C12H12Sb2S2 in P-1, pressure: 3 GPa by HSE12s -> theoretical minimum direct energy gap 1.951 eV